First-principles data

1. K2S3 (dipotassium trisulfide) (space group Cmc21, No. 36), (100) slab, 14.3 Å thick film: HSE06 calculated minimum direct band gap 2.512 eV